First-principles data

Calculations on a regular Ga-O bond near the interface of amorphous Al2O3 on amorphous InGaZnO4 (2.3 Å into the amorphous InGaZnO4 from interface 1, total charge 0, reaction: among the atoms of Ga-O + HF, a step that breaks Ga-O and O-H and forms O-H) with r²SCAN (remark: one path at one site in one model; not checked against measurements) yield an energy of the initial state relative to the neutral site alone and HF in the gas of -0.35 eV and an energy of the final state relative to the neutral site alone and HF in the gas of -0.51 eV.

With RPBE, we obtain for a regular As-As bond near the Al2O3/As-terminated In0.5Ga0.5As(001) interface (1.2 Å into the In0.5Ga0.5As from interface 1, the upper As-terminated (001) face of In0.5Ga0.5As against Al2O3, total charge 0, reaction: among the atoms of As-As + HF, a step that breaks As-As, Al-O and F-H and forms As-As, As-H, Al-F and Al-F) (remark: one path at one site in one model; an end point may not be fully relaxed; the path dips below its start; not checked against measurements) an energy of the initial state relative to the neutral site alone and HF in the gas of 0.35 eV.

With HISS, we obtain for non-defect Si–Si bond near the interface of Si(001) covered by SiO2 (0.2 Å into the amorphous SiO2 from interface 2, total charge 0, reaction: Si-Si + HF → Si-F + H-Si) (remark: one path at one site in one model; not checked against measurements) an energy of the initial state relative to the neutral site alone and HF in the gas of 1.19 eV and an energy of the final state relative to the neutral site alone and HF in the gas of -0.05 eV.